Computed values

ordered In$_{0.2}$Ga$_{0.8}$(100) slab [P4/nbm, #125], d$_{slab}$ = 8.6 Å by PBEsol → work function Φ 4.1 eV